Calculated properties

rev-vdW-DF2 predicts that monoclinic WReS4 (P21/m, No. 11) has an enthalpy of formation of -0.69 eV/atom.
SevenNet-l3i5 (machine-learned potential) gives monoclinic ordered CoGe0.25Si0.75 (P21, No. 4) (remark: without LO-TO splitting) a highest optical phonon frequency at Γ of 407 cm^-1.